With DFT-r2SCAN, we obtain for WMo5 (C2/m) a volume of 16 Å³ per atom.

With HSE06+D3(BJ), we obtain for H2InBr5 (P1) (on the lattice of H2GaBr5) (remark: without LO-TO splitting) a highest zone-center phonon of 2440 cm⁻¹.